{"compound": "Zr2TaSiGe", "space_group": "Pmc2_1", "method": "PET-MAD-S 1.6 (machine-learned potential)", "G_Hill [GPa]": 93.62, "Young's modulus E in the Hill approximation [GPa]": 226.9, "ν (Hill average)": 0.212, "longitudinal sound velocity vl (polycrystalline) [km/s]": 5.467, "isotropic aggregate VS [km/s]": 3.305, "Debye temperature (elastic) [K]": 415.2}
{"compound": "In6CuSb2", "space_group": "P-62m", "method": "PET-OMat-S (machine-learned potential)", "atomic volume [Å³/atom]": 26.4}
{"compound": "BAlPSb", "space_group": "P-4m2", "method": "PET-OMat-S (machine-learned potential)", "atomic volume [Å³/atom]": 19.6}
{"compound": "ordered NiSe1.5S0.5", "space_group": "C2/m", "system": "biaxially strained by -0.75% in the (010) plane", "method": "DFT-LDA", "theoretical E_gap [eV]": 0.00}